{"compound": "P2Se", "space_group": "P21/m", "system": "Si on the P site (next to 3 P), 1 of 16 replaced", "method": "r2SCAN+D3(BJ)", "substitution energy [eV]": 0.75}
{"compound": "cubic Laves phase Pt2Ce", "system": "Co on the Pt site, 1 of 16 replaced", "method": "PET-OMat-S (machine-learned potential)", "substitution energy [eV]": 1.07}